DFT results

| compound | space group | theory | result |
|---|---|---|---|
| tetragonal Ag4 Hf1 | I4/m, tetragonal | r2SCAN meta-GGA | average volume of hafnium atoms by Bader partitioning 14.5 Å^3; average volume of silver atoms by Bader partitioning 18.5 Å^3 |
| C15H13N3 | P-1 | r²SCAN+rVV10 | average volume of carbon atoms by Bader partitioning 10.4 Å^3; average volume of hydrogen atoms by Bader partitioning 6.4 Å^3; average volume of nitrogen atoms by Bader partitioning 14.1 Å^3 |
| BaIn4Se7 | Pmn21 | r²SCAN+rVV10 | average volume of barium atoms by Bader partitioning 31.6 Å^3; average volume of indium atoms by Bader partitioning 20.1 Å^3; average volume of selenium atoms by Bader partitioning 34.9 Å^3 |
| tetragonal Re1 Ta6 Tc1 | I4/mmm, tetragonal | r2SCAN meta-GGA | average volume of tantalum atoms by Bader partitioning 16.3 Å^3; average volume of rhenium atoms by Bader partitioning 20.5 Å^3; average volume of technetium atoms by Bader partitioning 18.1 Å^3 |